Relaxed structures from a DFT study of these cases, among others:
- tricarbonyl(trimethylenemethane)ruthenium adsorbed on a full inhibitor layer of acetone (bound by acetone → C3H5O* + ½ H2; 4.4 per nm²) on bare Ru(0001)
- the reaction Ru(tmm)(CO)3 → Ru(tmm)(CO)2* + CO* (Ru(tmm)(CO)3 = tricarbonyl(trimethylenemethane)ruthenium) at a full inhibitor layer of acetone (bound by acetone → C3H5O* + ½ H2; 4.4 per nm²) on bare Ru(0001)
- the reaction Ru(tmm)(CO)3 → C7H5O3Ru* + H* (by C-H scission; Ru(tmm)(CO)3 = tricarbonyl(trimethylenemethane)ruthenium) at a full inhibitor layer of acetone (bound by acetone → C3H5O* + ½ H2; 4.4 per nm²) on bare Ru(0001)
- the reaction [C3H5O]* + Ru(tmm)(CO)3 → [C3H5O]Ru(tmm)(CO)2* + CO (Ru(tmm)(CO)3 = tricarbonyl(trimethylenemethane)ruthenium) at a full inhibitor layer of acetone (bound by acetone → C3H5O* + ½ H2; 4.4 per nm²) on bare Ru(0001)
- tricarbonyl(trimethylenemethane)ruthenium adsorbed on a full inhibitor layer of acetone (bound by acetone → C3H5O* + ½ H2; 4.4 per nm²), less one molecule per cell, on bare Ru(0001)
- the reaction [C3H5O]* + Ru(tmm)(CO)3 → [C3H5O]Ru(tmm)(CO)2* + CO (Ru(tmm)(CO)3 = tricarbonyl(trimethylenemethane)ruthenium) at a full inhibitor layer of acetone (bound by acetone → C3H5O* + ½ H2; 4.4 per nm²), less one molecule per cell, on bare Ru(0001)
- the reaction Ru(tmm)(CO)3 → Ru(tmm)(CO)2* + CO* (Ru(tmm)(CO)3 = tricarbonyl(trimethylenemethane)ruthenium) at a full inhibitor layer of acetone (bound by acetone → C3H5O* + ½ H2; 4.4 per nm²), less one molecule per cell, on bare Ru(0001)
- the reaction Ru(tmm)(CO)3 → Ru(tmm)(CO)3* (between the inhibitors; Ru(tmm)(CO)3 = tricarbonyl(trimethylenemethane)ruthenium) at a full inhibitor layer of acetone (bound by acetone → C3H5O* + ½ H2; 4.4 per nm²), less one molecule per cell, on bare Ru(0001)

They can include metastable forms and reference structures, such as a clean host or a free molecule. Learned potentials proposed many of the starting structures, and made any amorphous part.

A slab (C25H36O9Ru101), relaxed in r2SCAN+rVV10 with the first 50 atoms held:
171
Lattice="13.485 0 0 -6.7425 11.6784 0 0 0 27.5" pbc="T T F"
Ru 0 1.557 6
Ru 2.697 1.557 6
Ru 5.394 1.557 6
Ru 8.091 1.557 6
Ru 10.788 1.557 6
Ru -1.349 3.893 6
Ru 1.348 3.893 6
Ru 4.045 3.893 6
Ru 6.742 3.893 6
Ru 9.439 3.893 6
Ru -2.697 6.229 6
Ru 0 6.229 6
Ru 2.697 6.229 6
Ru 5.394 6.229 6
Ru 8.091 6.229 6
Ru -4.046 8.564 6
Ru -1.349 8.564 6
Ru 1.348 8.564 6
Ru 4.045 8.564 6
Ru 6.742 8.564 6
Ru -5.394 10.9 6
Ru -2.697 10.9 6
Ru 0 10.9 6
Ru 2.697 10.9 6
Ru 5.394 10.9 6
Ru 1.348 0.779 8.126
Ru 4.045 0.779 8.126
Ru 6.742 0.779 8.126
Ru 9.439 0.779 8.126
Ru 12.136 0.779 8.126
Ru 0 3.114 8.126
Ru 2.697 3.114 8.126
Ru 5.394 3.114 8.126
Ru 8.091 3.114 8.126
Ru 10.788 3.114 8.126
Ru -1.349 5.45 8.126
Ru 1.348 5.45 8.126
Ru 4.045 5.45 8.126
Ru 6.742 5.45 8.126
Ru 9.439 5.45 8.126
Ru -2.697 7.786 8.126
Ru 0 7.786 8.126
Ru 2.697 7.786 8.126
Ru 5.394 7.786 8.126
Ru 8.091 7.786 8.126
Ru -4.046 10.121 8.126
Ru -1.349 10.121 8.126
Ru 1.348 10.121 8.126
Ru 4.045 10.121 8.126
Ru 6.742 10.121 8.126
Ru 2.698 1.544 10.234
Ru -0.006 1.556 10.247
Ru 5.393 1.568 10.21
Ru 2.687 6.222 10.24
Ru 8.091 6.216 10.249
Ru -1.337 8.549 10.242
Ru -4.047 8.555 10.241
Ru 1.353 8.567 10.235
Ru -2.704 10.893 10.238
Ru 8.085 1.571 10.254
Ru 10.792 1.556 10.257
Ru -1.355 3.89 10.254
Ru 1.347 3.896 10.253
Ru 4.041 3.887 10.25
Ru 6.733 3.894 10.257
Ru 9.436 3.893 10.273
Ru -2.71 6.224 10.257
Ru -0.011 6.219 10.259
Ru 5.384 6.218 10.251
Ru 4.045 8.568 10.259
Ru 6.748 8.575 10.257
Ru -5.411 10.903 10.262
Ru -0.006 10.902 10.259
Ru 2.694 10.894 10.272
Ru 5.393 10.901 10.253
Ru 1.377 0.831 12.307
Ru 6.713 0.769 12.266
Ru 9.368 0.8 12.282
Ru -0.035 3.13 12.272
Ru 2.662 3.073 12.286
Ru 5.378 3.096 12.307
Ru 8.081 3.077 12.342
Ru 10.805 3.115 12.344
Ru -1.352 5.435 12.278
Ru 1.318 5.427 12.325
Ru 6.718 5.446 12.302
Ru 4.014 5.483 12.34
Ru 9.457 5.482 12.335
Ru 8.07 7.746 12.347
Ru -2.671 7.837 12.306
Ru 2.712 7.765 12.292
Ru 5.411 7.793 12.259
Ru -4.073 10.121 12.255
Ru -1.392 10.102 12.29
Ru 1.33 10.105 12.319
Ru 4.048 10.132 12.332
Ru 6.77 10.131 12.341
Ru 4.07 0.748 12.352
Ru 12.111 0.738 12.357
Ru 0.013 7.78 12.376
O 2.286 1.962 14.104
C 7.144 6.806 14.119
O -1.902 8.977 14.073
H 8.984 1.094 14.197
C 4.713 1.71 14.209
H 6.816 5.705 14.2
C 3.582 6.496 14.238
H 3.001 7.47 14.208
H 4.185 10.379 14.212
C 4.635 11.44 14.21
C 3.374 1.165 14.343
C 8.527 2.13 14.265
H 4.79 2.827 14.28
C 0.495 8.76 14.287
H 0.55 9.871 14.328
O 1.531 5.318 14.427
O 9.352 5.957 14.37
C -0.823 8.2 14.384
O 6.757 10.408 14.429
O 10.638 3.182 14.473
C 8.511 6.938 14.567
H 6.426 7.453 14.632
C 5.975 11.399 14.707
H 10.719 0.421 14.765
H 5.486 1.201 14.783
H 7.613 1.978 14.841
C 2.759 5.438 14.76
H 4.493 6.675 14.804
C 9.478 3.004 14.925
H 1.256 8.271 14.886
H -1.991 6.511 15.039
H -4.494 11.131 15.003
C 3.133 0.026 15.295
C -1.099 7.069 15.334
H -2.751 11.033 15.321
H 0.595 1.234 15.376
H -0.248 6.39 15.382
H -3.624 8.372 15.418
C 8.865 7.969 15.597
H 8.141 8.784 15.593
C -0.306 0.722 15.72
H 2.903 3.53 15.701
H 4.463 8.842 15.717
C 3.267 4.546 15.85
H 12.409 1.465 15.926
H 4.355 4.566 15.918
H 8.11 4.122 16.114
C 9.097 3.665 16.212
H 2.958 0.422 16.304
H -1.279 7.484 16.336
O 1.653 11.273 16.308
H 9.828 4.422 16.483
H -0.051 0.189 16.642
H 8.863 7.486 16.583
H 2.504 7.648 16.662
C 4.884 8.872 16.715
H 2.857 4.916 16.796
H 5.912 9.209 16.779
H 9.027 2.905 16.998
C 2.358 10.73 17.03
C 2.972 7.716 17.636
C 4.376 7.982 17.711
Ru 3.514 9.803 18.236
H 2.505 7.144 18.428
C 4.599 11.305 18.713
O 12.009 0.502 19.026
C 4.875 8.205 19.033
H 5.901 8.528 19.154
C 2.352 9.899 19.751
H 4.451 7.64 19.854
O 1.66 9.91 20.661

A slab (C18H30O6Ru100), relaxed in r2SCAN+rVV10 with the first 50 atoms held:
154
Lattice="13.485 0 0 -6.7425 11.6784 0 0 0 25" pbc="T T F"
Ru 0 1.557 6
Ru 2.697 1.557 6
Ru 5.394 1.557 6
Ru 8.091 1.557 6
Ru 10.788 1.557 6
Ru -1.349 3.893 6
Ru 1.348 3.893 6
Ru 4.045 3.893 6
Ru 6.742 3.893 6
Ru 9.439 3.893 6
Ru -2.697 6.229 6
Ru 0 6.229 6
Ru 2.697 6.229 6
Ru 5.394 6.229 6
Ru 8.091 6.229 6
Ru -4.046 8.564 6
Ru -1.349 8.564 6
Ru 1.348 8.564 6
Ru 4.045 8.564 6
Ru 6.742 8.564 6
Ru -5.394 10.9 6
Ru -2.697 10.9 6
Ru 0 10.9 6
Ru 2.697 10.9 6
Ru 5.394 10.9 6
Ru 1.348 0.779 8.126
Ru 4.045 0.779 8.126
Ru 6.742 0.779 8.126
Ru 9.439 0.779 8.126
Ru 12.136 0.779 8.126
Ru 0 3.114 8.126
Ru 2.697 3.114 8.126
Ru 5.394 3.114 8.126
Ru 8.091 3.114 8.126
Ru 10.788 3.114 8.126
Ru -1.349 5.45 8.126
Ru 1.348 5.45 8.126
Ru 4.045 5.45 8.126
Ru 6.742 5.45 8.126
Ru 9.439 5.45 8.126
Ru -2.697 7.786 8.126
Ru 0 7.786 8.126
Ru 2.697 7.786 8.126
Ru 5.394 7.786 8.126
Ru 8.091 7.786 8.126
Ru -4.046 10.121 8.126
Ru -1.349 10.121 8.126
Ru 1.348 10.121 8.126
Ru 4.045 10.121 8.126
Ru 6.742 10.121 8.126
Ru 2.698 1.545 10.235
Ru -0.008 1.555 10.249
Ru 5.392 1.569 10.211
Ru 2.687 6.222 10.24
Ru 8.092 6.216 10.248
Ru -1.337 8.549 10.242
Ru -4.047 8.556 10.24
Ru 1.351 8.567 10.233
Ru -2.704 10.894 10.239
Ru 8.085 1.571 10.255
Ru 10.793 1.556 10.258
Ru -1.355 3.889 10.255
Ru 1.346 3.895 10.253
Ru 4.041 3.888 10.252
Ru 6.734 3.893 10.259
Ru 9.436 3.892 10.274
Ru -2.709 6.224 10.257
Ru -0.012 6.219 10.259
Ru 5.385 6.217 10.251
Ru 4.044 8.567 10.256
Ru 6.749 8.575 10.256
Ru -5.41 10.903 10.262
Ru -0.006 10.903 10.259
Ru 2.694 10.893 10.271
Ru 5.393 10.902 10.254
Ru 1.376 0.832 12.309
Ru 6.713 0.769 12.266
Ru 9.369 0.797 12.281
Ru -0.035 3.129 12.273
Ru 2.661 3.075 12.287
Ru 5.378 3.097 12.308
Ru 8.08 3.075 12.346
Ru 10.804 3.114 12.347
Ru -1.352 5.434 12.278
Ru 1.319 5.429 12.325
Ru 6.719 5.447 12.303
Ru 4.013 5.487 12.345
Ru 9.458 5.483 12.333
Ru 8.069 7.747 12.344
Ru -2.671 7.837 12.305
Ru 2.713 7.767 12.29
Ru 5.411 7.793 12.255
Ru -4.072 10.121 12.255
Ru -1.39 10.103 12.291
Ru 1.331 10.105 12.317
Ru 4.048 10.131 12.33
Ru 6.772 10.13 12.339
Ru 4.07 0.75 12.353
Ru 12.112 0.734 12.362
Ru 0.013 7.781 12.376
O 2.284 1.965 14.107
C 7.149 6.809 14.119
O -1.904 8.978 14.074
H 8.984 1.1 14.206
C 4.71 1.715 14.209
H 6.817 5.71 14.199
C 3.574 6.551 14.228
H 2.978 7.517 14.203
H 4.207 10.327 14.22
C 4.63 11.4 14.21
C 3.372 1.169 14.344
C 8.52 2.131 14.279
H 4.786 2.832 14.281
C 0.49 8.744 14.3
H 0.557 9.856 14.337
O 1.544 5.336 14.421
O 9.357 5.963 14.366
C -0.831 8.195 14.387
O 6.765 10.4 14.426
O 10.629 3.189 14.478
C 8.514 6.94 14.571
H 6.432 7.46 14.627
C 5.975 11.385 14.698
H 10.705 0.372 14.766
H 5.483 1.207 14.784
C 2.77 5.48 14.752
H 4.484 6.75 14.791
H 7.601 1.986 14.85
C 9.466 3.018 14.927
H 1.242 8.248 14.902
H -2.009 6.505 15.02
H -4.492 11.129 15.003
C 3.134 0.026 15.294
C -1.117 7.056 15.325
H -2.748 11.035 15.316
H 0.63 1.157 15.435
H -0.268 6.375 15.372
H -3.632 8.397 15.397
C 8.872 7.968 15.601
H 8.128 8.764 15.631
C -0.327 0.716 15.714
H 2.928 3.58 15.705
H 12.421 1.511 15.826
C 3.293 4.598 15.844
H 4.381 4.617 15.895
H 8.088 4.16 16.083
C 9.074 3.705 16.198
H 2.96 0.419 16.305
H -1.301 7.463 16.329
H 9.801 4.47 16.458
H 8.914 7.474 16.58
H 13.292 0.2 16.672
H 2.894 4.971 16.794
H 8.998 2.964 17

A slab (C25H36O9Ru101), relaxed in r2SCAN+rVV10 with the first 50 atoms held:
171
Lattice="13.485 0 0 -6.7425 11.6784 0 0 0 27.5" pbc="T T F"
Ru 0 1.557 6
Ru 2.697 1.557 6
Ru 5.394 1.557 6
Ru 8.091 1.557 6
Ru 10.788 1.557 6
Ru -1.349 3.893 6
Ru 1.348 3.893 6
Ru 4.045 3.893 6
Ru 6.742 3.893 6
Ru 9.439 3.893 6
Ru -2.697 6.229 6
Ru 0 6.229 6
Ru 2.697 6.229 6
Ru 5.394 6.229 6
Ru 8.091 6.229 6
Ru -4.046 8.564 6
Ru -1.349 8.564 6
Ru 1.348 8.564 6
Ru 4.045 8.564 6
Ru 6.742 8.564 6
Ru -5.394 10.9 6
Ru -2.697 10.9 6
Ru 0 10.9 6
Ru 2.697 10.9 6
Ru 5.394 10.9 6
Ru 1.348 0.779 8.126
Ru 4.045 0.779 8.126
Ru 6.742 0.779 8.126
Ru 9.439 0.779 8.126
Ru 12.136 0.779 8.126
Ru 0 3.114 8.126
Ru 2.697 3.114 8.126
Ru 5.394 3.114 8.126
Ru 8.091 3.114 8.126
Ru 10.788 3.114 8.126
Ru -1.349 5.45 8.126
Ru 1.348 5.45 8.126
Ru 4.045 5.45 8.126
Ru 6.742 5.45 8.126
Ru 9.439 5.45 8.126
Ru -2.697 7.786 8.126
Ru 0 7.786 8.126
Ru 2.697 7.786 8.126
Ru 5.394 7.786 8.126
Ru 8.091 7.786 8.126
Ru -4.046 10.121 8.126
Ru -1.349 10.121 8.126
Ru 1.348 10.121 8.126
Ru 4.045 10.121 8.126
Ru 6.742 10.121 8.126
Ru 5.387 1.546 10.244
Ru 0.011 1.56 10.244
Ru 8.097 1.562 10.244
Ru 10.785 1.56 10.236
Ru 1.34 3.901 10.244
Ru 4.039 3.896 10.232
Ru 6.745 3.882 10.231
Ru 2.693 6.224 10.245
Ru 5.381 6.219 10.229
Ru 8.107 6.225 10.239
Ru -1.343 8.557 10.238
Ru 4.04 8.58 10.233
Ru 6.757 8.575 10.241
Ru -2.692 10.901 10.249
Ru 2.686 10.889 10.246
Ru 5.401 10.892 10.242
Ru 2.706 1.536 10.258
Ru -1.356 3.891 10.25
Ru 9.439 3.905 10.266
Ru -2.702 6.226 10.259
Ru 0 6.224 10.266
Ru -4.036 8.568 10.253
Ru 1.353 8.596 10.265
Ru -5.403 10.899 10.264
Ru -0.002 10.91 10.255
Ru 5.408 7.802 12.225
Ru 1.37 0.821 12.33
Ru 6.785 0.788 12.35
Ru 9.406 0.754 12.258
Ru 12.128 0.761 12.257
Ru -0.024 3.112 12.306
Ru 2.682 3.085 12.271
Ru 8.105 3.116 12.316
Ru 10.755 3.086 12.31
Ru 5.386 3.183 12.279
Ru -1.352 5.45 12.298
Ru 1.352 5.448 12.318
Ru 4.017 5.496 12.315
Ru 6.731 5.47 12.253
Ru 9.427 5.467 12.346
Ru 8.067 7.743 12.301
Ru -2.652 7.765 12.32
Ru 0.037 7.82 12.288
Ru 2.722 7.769 12.276
Ru -4.088 10.097 12.31
Ru -1.365 10.11 12.33
Ru 6.729 10.108 12.33
Ru 1.301 10.094 12.4
Ru 4.056 10.167 12.356
Ru 4.062 0.76 12.472
C 5.449 1.747 13.826
C -2.745 10.691 13.933
H 12.044 0.622 14.117
H 6.644 5.66 14.1
C 7.071 6.74 14.071
C 4.523 11.451 14.126
C 2.048 1.822 14.22
H 2.539 2.85 14.172
C 3.616 6.575 14.193
H 2.972 7.51 14.18
O -0.055 2.88 14.402
O 5.345 2.887 14.361
O 10.599 2.909 14.432
O 1.649 5.296 14.428
C -1.338 5.519 14.401
O -2.323 7.695 14.44
H 0.327 8.292 14.386
C 0.926 9.24 14.364
O 6.359 9.963 14.403
O -3.78 10.175 14.411
C 8.228 3.054 14.452
O 9.208 5.826 14.481
H 6.346 7.411 14.537
H 10.401 0.143 14.678
H 7.849 2.046 14.687
C 8.338 6.732 14.743
H 4.525 6.812 14.737
H 1.918 8.953 14.724
C 5.145 10.289 14.699
Ru -1.169 11.608 14.688
H 2.708 1.17 14.786
C 0.755 2.003 14.817
H -1.835 4.635 14.808
H -0.313 5.409 14.777
C 2.85 5.517 14.788
H 8.524 0.052 15.017
H 7.534 3.721 14.969
C -1.89 6.699 15.047
C 9.544 3.108 15.065
C 0.348 10.172 15.374
C 0.931 11.439 15.618
H -4.059 8.281 15.741
H 0.653 0.133 15.843
H -1.44 9.052 15.834
H 4.482 4.692 15.918
C 8.542 7.666 15.896
H 4.691 8.545 15.883
C 4.527 9.622 15.891
C 0.384 1.178 16.013
H 2.971 3.771 16.043
C 3.398 4.769 15.964
H 7.684 8.325 16.012
H 3.461 9.834 15.969
C -0.856 9.918 16.089
C 4.874 0.754 16.218
H -0.681 1.27 16.227
C 9.665 3.348 16.541
H 7.587 0.217 16.597
C -1.817 6.736 16.552
H 9.299 4.356 16.751
H -0.766 6.841 16.838
H 8.681 7.073 16.806
H 5.022 10.018 16.787
H 0.957 1.527 16.878
H 10.7 3.253 16.869
H 3.126 5.325 16.869
H -2.16 5.782 16.953
H -2.385 7.553 16.987
O 4.384 1.268 17.127
H 9.025 2.655 17.092
H -0.944 10.274 17.109

A slab (C25H36O9Ru101), relaxed in r2SCAN+rVV10 with the first 50 atoms held:
171
Lattice="13.485 0 0 -6.7425 11.6784 0 0 0 27.5" pbc="T T F"
Ru 0 1.557 6
Ru 2.697 1.557 6
Ru 5.394 1.557 6
Ru 8.091 1.557 6
Ru 10.788 1.557 6
Ru -1.349 3.893 6
Ru 1.348 3.893 6
Ru 4.045 3.893 6
Ru 6.742 3.893 6
Ru 9.439 3.893 6
Ru -2.697 6.229 6
Ru 0 6.229 6
Ru 2.697 6.229 6
Ru 5.394 6.229 6
Ru 8.091 6.229 6
Ru -4.046 8.564 6
Ru -1.349 8.564 6
Ru 1.348 8.564 6
Ru 4.045 8.564 6
Ru 6.742 8.564 6
Ru -5.394 10.9 6
Ru -2.697 10.9 6
Ru 0 10.9 6
Ru 2.697 10.9 6
Ru 5.394 10.9 6
Ru 1.348 0.779 8.126
Ru 4.045 0.779 8.126
Ru 6.742 0.779 8.126
Ru 9.439 0.779 8.126
Ru 12.136 0.779 8.126
Ru 0 3.114 8.126
Ru 2.697 3.114 8.126
Ru 5.394 3.114 8.126
Ru 8.091 3.114 8.126
Ru 10.788 3.114 8.126
Ru -1.349 5.45 8.126
Ru 1.348 5.45 8.126
Ru 4.045 5.45 8.126
Ru 6.742 5.45 8.126
Ru 9.439 5.45 8.126
Ru -2.697 7.786 8.126
Ru 0 7.786 8.126
Ru 2.697 7.786 8.126
Ru 5.394 7.786 8.126
Ru 8.091 7.786 8.126
Ru -4.046 10.121 8.126
Ru -1.349 10.121 8.126
Ru 1.348 10.121 8.126
Ru 4.045 10.121 8.126
Ru 6.742 10.121 8.126
Ru 2.694 1.552 10.234
Ru 10.792 1.557 10.246
Ru 4.05 3.895 10.232
Ru 6.74 3.87 10.221
Ru 5.377 6.226 10.231
Ru 8.109 6.223 10.237
Ru -1.342 8.566 10.249
Ru 6.755 8.57 10.25
Ru -2.693 10.889 10.244
Ru -0.009 10.906 10.205
Ru 0.007 1.561 10.26
Ru 5.404 1.557 10.261
Ru 8.085 1.557 10.258
Ru -1.346 3.887 10.265
Ru 1.334 3.909 10.255
Ru 9.446 3.901 10.269
Ru -2.701 6.218 10.266
Ru -0.002 6.218 10.253
Ru 2.698 6.226 10.261
Ru -4.041 8.57 10.252
Ru 1.345 8.584 10.259
Ru 4.05 8.563 10.253
Ru -5.397 10.896 10.266
Ru 2.685 10.894 10.252
Ru 5.407 10.899 10.259
Ru 6.717 5.438 12.245
Ru 12.101 0.741 12.303
Ru 1.411 0.81 12.328
Ru 4.042 0.764 12.319
Ru 9.431 0.771 12.267
Ru 0.006 3.116 12.342
Ru 2.698 3.081 12.265
Ru 5.411 3.133 12.339
Ru 8.1 3.101 12.324
Ru 10.764 3.086 12.325
Ru 4.052 5.422 12.327
Ru -1.34 5.459 12.313
Ru 1.382 5.479 12.34
Ru 8.066 7.744 12.313
Ru -2.662 7.767 12.31
Ru 0.006 7.775 12.269
Ru 2.687 7.807 12.282
Ru 5.419 7.778 12.267
Ru -4.035 10.129 12.313
Ru 4.05 10.122 12.28
Ru 6.752 10.117 12.33
Ru 6.817 0.718 12.351
Ru 9.421 5.462 12.352
Ru -1.317 10.074 12.371
Ru 1.368 10.106 12.443
C 5.485 1.6 13.62
C 6.986 6.756 14.025
H 2.747 2.865 14.118
H 6.659 5.642 14.081
C 2.536 9.347 14.09
C -2.227 10.401 14.104
H 12.62 0.928 14.167
C 2.21 1.842 14.185
H 2.678 8.227 14.222
H 3.524 9.806 14.304
O 10.596 3.011 14.447
C -1.354 5.581 14.425
O -2.381 7.732 14.407
O 6.583 10.078 14.421
C 11.812 0.207 14.46
O 0.122 2.913 14.476
C 8.229 2.914 14.462
O 1.608 5.461 14.466
C 3.97 5.535 14.503
O 9.132 5.874 14.454
H 4.061 6.632 14.477
H 6.211 7.372 14.507
O -3.403 10.352 14.453
H 8.057 1.826 14.576
H 2.909 1.206 14.73
C 8.277 6.819 14.666
O 5.489 1.384 14.837
H -1.946 4.733 14.786
H 0.343 8.016 14.84
Ru -0.373 10.769 14.837
C 0.985 2.095 14.9
H -0.364 5.392 14.85
H 11.042 0.698 15.044
H 7.421 3.384 15.028
C -1.896 6.783 15.045
C 5.627 10.712 14.992
C 9.522 3.151 15.071
H 4.792 5.113 15.081
C 2.685 5.214 15.061
C 1.583 9.749 15.141
H 9.07 0.062 15.509
C 0.458 8.909 15.46
H -4.064 8.312 15.703
C 8.48 7.778 15.798
H 7.67 8.504 15.827
C 1.616 10.991 15.84
H 1.019 0.352 16.128
C 0.771 1.413 16.219
H 4.99 9.063 16.208
C 5.159 10.14 16.3
C 2.595 4.585 16.42
C 9.61 3.501 16.526
H 3.229 3.696 16.456
C -1.869 6.894 16.543
H 0.246 8.728 16.509
C -1.208 10.81 16.498
H -0.255 1.537 16.561
H 1.565 4.327 16.661
H 9.129 4.472 16.668
H 8.497 7.209 16.735
H 4.249 10.62 16.657
H 10.647 3.549 16.854
H -2.641 6.231 16.943
H -0.911 6.543 16.93
H -2.067 7.912 16.874
H 1.417 10.988 16.906
H 1.46 1.834 16.958
H 5.948 10.278 17.047
H 9.051 2.775 17.121
H 2.99 5.277 17.169
O -1.751 10.757 17.513

A slab (C18H30O6Ru100), relaxed in r2SCAN+rVV10 with the first 50 atoms held:
154
Lattice="13.485 0 0 -6.7425 11.6784 0 0 0 25" pbc="T T F"
Ru 0 1.557 6
Ru 2.697 1.557 6
Ru 5.394 1.557 6
Ru 8.091 1.557 6
Ru 10.788 1.557 6
Ru -1.349 3.893 6
Ru 1.348 3.893 6
Ru 4.045 3.893 6
Ru 6.742 3.893 6
Ru 9.439 3.893 6
Ru -2.697 6.229 6
Ru 0 6.229 6
Ru 2.697 6.229 6
Ru 5.394 6.229 6
Ru 8.091 6.229 6
Ru -4.046 8.564 6
Ru -1.349 8.564 6
Ru 1.348 8.564 6
Ru 4.045 8.564 6
Ru 6.742 8.564 6
Ru -5.394 10.9 6
Ru -2.697 10.9 6
Ru 0 10.9 6
Ru 2.697 10.9 6
Ru 5.394 10.9 6
Ru 1.348 0.779 8.126
Ru 4.045 0.779 8.126
Ru 6.742 0.779 8.126
Ru 9.439 0.779 8.126
Ru 12.136 0.779 8.126
Ru 0 3.114 8.126
Ru 2.697 3.114 8.126
Ru 5.394 3.114 8.126
Ru 8.091 3.114 8.126
Ru 10.788 3.114 8.126
Ru -1.349 5.45 8.126
Ru 1.348 5.45 8.126
Ru 4.045 5.45 8.126
Ru 6.742 5.45 8.126
Ru 9.439 5.45 8.126
Ru -2.697 7.786 8.126
Ru 0 7.786 8.126
Ru 2.697 7.786 8.126
Ru 5.394 7.786 8.126
Ru 8.091 7.786 8.126
Ru -4.046 10.121 8.126
Ru -1.349 10.121 8.126
Ru 1.348 10.121 8.126
Ru 4.045 10.121 8.126
Ru 6.742 10.121 8.126
Ru 2.691 1.552 10.245
Ru 5.403 1.568 10.228
Ru 8.091 1.575 10.239
Ru 4.045 3.889 10.242
Ru -2.695 6.222 10.246
Ru 2.69 6.224 10.245
Ru 8.096 6.222 10.25
Ru -4.043 8.568 10.248
Ru 6.752 8.569 10.245
Ru -5.394 10.895 10.239
Ru -2.687 10.891 10.238
Ru -0.003 10.902 10.248
Ru 2.686 10.891 10.246
Ru 5.396 10.91 10.245
Ru -0.003 1.564 10.254
Ru 10.804 1.552 10.254
Ru -1.346 3.89 10.255
Ru 1.345 3.892 10.26
Ru 6.732 3.898 10.257
Ru 9.446 3.894 10.267
Ru 0.003 6.227 10.27
Ru 5.389 6.219 10.253
Ru -1.351 8.564 10.265
Ru 1.338 8.576 10.252
Ru 4.041 8.569 10.254
Ru 1.357 0.73 12.3
Ru 4.09 0.812 12.341
Ru 6.727 0.754 12.271
Ru 9.363 0.799 12.278
Ru -0.003 3.085 12.292
Ru 2.7 3.075 12.304
Ru 5.4 3.135 12.281
Ru 8.074 3.075 12.343
Ru 10.816 3.094 12.341
Ru 1.363 5.399 12.315
Ru -1.313 5.451 12.325
Ru 6.73 5.455 12.316
Ru 9.458 5.464 12.313
Ru -2.701 7.824 12.274
Ru -0.018 7.805 12.34
Ru 2.71 7.797 12.298
Ru 5.396 7.787 12.253
Ru -1.328 10.123 12.288
Ru 1.319 10.135 12.287
Ru 4.031 10.148 12.31
Ru 6.744 10.09 12.308
Ru -4.045 10.156 12.317
Ru 12.122 0.725 12.363
Ru 4.027 5.481 12.367
Ru 8.093 7.73 12.353
C 3.55 6.777 14.147
O -4.468 11.463 14.09
H 9.023 0.979 14.159
C 3.582 1.809 14.234
C 8.516 1.999 14.225
C 7.202 6.873 14.168
H 2.737 7.6 14.174
H 4.104 10.412 14.205
C 4.681 11.409 14.225
H 2.62 2.373 14.314
H 6.823 5.803 14.26
O 9.344 5.864 14.337
C 3.46 0.378 14.374
O 1.769 5.215 14.383
O 6.661 10.139 14.41
O 10.59 3.112 14.462
C -1.126 5.542 14.459
C 8.605 6.948 14.494
O -0.044 7.669 14.466
C 2.988 5.558 14.66
H -2.184 5.784 14.67
H 4.419 7.142 14.695
H 6.543 7.578 14.675
H 10.84 0.449 14.794
H 7.595 1.806 14.779
H 4.402 2.272 14.778
C 5.991 11.175 14.751
C 9.419 2.914 14.887
H -0.933 4.587 14.951
H -2.236 10.277 14.968
C -0.343 6.612 15.062
H -3.297 8.176 15.242
C -2.402 11.298 15.324
H 5.309 0.106 15.435
C -4.353 7.983 15.447
H -4.91 8.918 15.373
H 0.855 0.517 15.708
H 4.743 4.879 15.711
C -0.214 0.37 15.843
C 3.657 4.865 15.813
H -0.735 1.327 15.876
H 3.306 3.841 15.91
H 8.012 4.06 16
C 8.986 3.589 16.152
H -2.891 11.241 16.305
H 9.71 4.344 16.446
C 0.039 6.521 16.511
H 9.054 7.59 16.47
H 3.396 5.399 16.735
H 0.412 5.523 16.736
H 0.782 7.276 16.764
H 6.375 11.528 16.796
H 8.87 2.841 16.943
H -0.855 6.684 17.122
